DFT results

tetragonal (P42/nmc) HfO2 with La on 6.25% of the cation sites, Sc on 6.25% of the cation sites and compensating vacancies on 3.12% of the O sites, stress-free, one quasi-random Hf28La2Sc2O62 cell / DFT (r2SCAN) (remark: the same calculation in r2SCAN+rVV10 missed its lab check; the tetragonal cell is distorted, and is tetragonal only on average) / average low-frequency dielectric constant at constant strain: 36.1 / minimum principal static dielectric constant (clamped, constant strain): 24.6 / middle eigenvalue of the static dielectric tensor at fixed strain: 34.8 / highest principal static relative permittivity at constant strain: 48.9